Formula, Space group, Theory, Mean In–neighbor distance (6 nearest neighbors) [Å], Mean Tl–neighbor distance (6 nearest neighbors) [Å]
monoclinic TlInBi2O8, C2/m, r²SCAN, 2.165, 2.275